DFT results

formula, symmetry, case, theory, remark, ¹⁷⁷Hf A-tensor eigenvalue of smallest magnitude [MHz], ¹⁷⁷Hf HFC principal value A_ii (second largest in magnitude) [MHz], ¹⁷⁷Hf HFC principal value A_ii (greatest in magnitude) [MHz]
ferroelectric orthorhombic HfO2, -, "Ti atom occupying a Hf lattice site complexed with an O interstitial (Ti_Hf–O_i), charge -1, spin 1/2, about C1 symmetry, nucleus: Hf with 8 O at 2.08 to 2.46 Å, 2.09 Å from the atom with the most spin", HSE06 hybrid DFT, this charge is never the stable one; the electron may be partly the host's own; the isotropic part lacks core polarization, -22.3, -24.4, -25.2
ordered Hf0.5Zr0.5O2, "Pc, monoclinic", "Al atom occupying a Hf lattice site complexed with a Ga atom occupying a Hf lattice site (Al_Hf–Ga_Hf), polar orthorhombic phase, Hf and Zr in alternate (001) planes, charge -1, spin 1/2, about C1 symmetry, nucleus: Hf with 7 O at 2.05 to 2.30 Å, 3.59 Å from the atom with the most spin", HSE06 hybrid DFT, this charge is never the stable one; the isotropic part lacks core polarization, -6.33, -7.81, -7.84
zircon-type HfSiO4, -, "N atom occupying an O lattice site complexed with a N atom occupying an O lattice site (N_O–N_O), charge -1, spin 1/2, about C1 symmetry, nucleus: Hf with 7 O at 2.10 to 2.34 Å and 1 N at 2.19 Å, 4.74 Å from the atom with the most spin", HSE06 hybrid DFT, this charge is never the stable one; the isotropic part lacks core polarization, 15.0, 15.2, 20.9